{"formula": "GdV6Sn6", "sg": "P6/mmm, no. 191", "xc": "r²SCAN", "average Bader charge of Gd [e]": 1.41, "average Bader charge of V [e]": 0.55, "average Bader charge of Sn [e]": -0.79}
{"formula": "MoCoB", "sg": "Pnma, no. 62", "xc": "r²SCAN", "ωp [eV]": 1.94, "root-mean-square Fermi velocity [×10⁵ m/s]": 2.50, "bulk resistivity × electron mean free path [×10⁻¹⁶ Ω m²]": 35.6, "ħω_p,min [eV]": 1.69, "Drude plasma energy (maximum over directions) [eV]": 2.27, "ρλ along the most favorable axis [×10⁻¹⁶ Ω m²]": 26.3}
{"formula": "In4SnBi", "sg": "Pmma, no. 51", "xc": "r²SCAN", "imaginary dielectric function ε2 (interband only) at 3 eV": 7.5, "imaginary dielectric function ε2 (interband only) at 5 eV": 2.6}
{"formula": "CaFeGaO4", "sg": "Cmcm, no. 63", "xc": "r2SCAN+U", "average spin moment per Fe atom including induced moments [μB]": 5}
{"formula": "Nb3Ag", "sg": "Cmmm, no. 65", "xc": "r²SCAN", "worst-axis resistivity scaling figure of merit ρ0 × λ [×10⁻¹⁶ Ω m²]": 18.6}
{"formula": "RuIrCuSi", "sg": "F-43m, no. 216", "xc": "r²SCAN", "CIE L*": 73, "colour parameter a*": 3, "b* (CIELAB color)": -5, "chroma in the CIE L*a*b* colour space": 5}
{"formula": "HfTaMoO6", "sg": "P-31c", "xc": "r2SCAN+U", "formation enthalpy [eV per atom]": -3.02}
{"formula": "Rb2RuOs3O12", "sg": "R-3m, no. 166", "xc": "r²SCAN", "total magnetic moment per atom [μ_B/atom]": 0.00}